Simulation summary

Compound, System, Functional, Remark, Result
the reaction Al(CH3CH(CH2)CH3)3Cl* + NiCl* → Al(CH3CH(CH2)CH3)2Cl* + Ni(CH3CH(CH2)CH3)Cl* on Al-terminated NiAl(100), -, harmonic transition-state theory on RPBE//rev-vdW-DF2, -, "log10 k_fwd (s⁻¹ per site, unit coverages) at 200 °C 4.5; log10 k_fwd (s⁻¹ per site, unit coverages) at 300 °C 6.0; log10 k_fwd (s⁻¹ per site, unit coverages) at 400 °C 7.0; log10 of the reverse rate coefficient in s⁻¹ per surface site at 300 °C, for unit coverages of the reacting species -0.2"
reaction Ru(acac)2(CO)2* → Ru(CH3C(O)CHC(CH2)O)(acac)(CO)2* + H* on Ru(10-11), acac: acetylacetonate, harmonic transition-state theory on optB88-vdW//rev-vdW-DF2, "the same calculation in rev-vdW-DF2 missed its lab check on barriers; close to its periodic image, so may depend on the cell's size", "log10(kf/s⁻¹) at 200 °C 11.9; log10(kf/s⁻¹) at 300 °C 12.0; log10(kf/s⁻¹) at 400 °C 12.1; log10 of the reverse rate coefficient in s⁻¹ per surface site at 300 °C, for unit coverages of the reacting species 3.2; reactive sticking coefficient at 300 °C (log10) 0.0"
"loss of one O atom from adsorbed HCHO to the Mo(110) surface, leaving CH2* and O*, at a N(CH3)2 precoverage of 4.5 per nm²", in-plane cell area 1.12 nm², harmonic transition-state theory on rev-vdW-DF2, "this method missed its lab check on clean surfaces' barriers; the layer rearranges into a higher form than its reference, and a lower one may exist", "log10(kf/s⁻¹) at 200 °C 6.2; log10(kf/s⁻¹) at 300 °C 7.4; log10(kf/s⁻¹) at 400 °C 8.3; log10 of the reverse rate coefficient in s⁻¹ per surface site at 300 °C, for unit coverages of the reacting species -7.9"
"transfer of one hydrogen atom from H2O* to the surface, leaving OH*, on Ir(111) initially covered with 1.9 Cp rings/nm²", in-plane cell area 1.61 nm², harmonic transition-state theory on r²SCAN+rVV10//rev-vdW-DF2, "the same calculation in rev-vdW-DF2 missed its lab check on clean surfaces' barriers; the layer rearranges into a lower form than its reference; the layer has a lower arrangement that the search missed; counts from the reactant's rearranged layer; the top may be too high, as its layer is in a higher form than the reactant's", log10(kf/s⁻¹) at 200 °C 5.1; log10(kf/s⁻¹) at 300 °C 6.3; log10(kf/s⁻¹) at 400 °C 7.1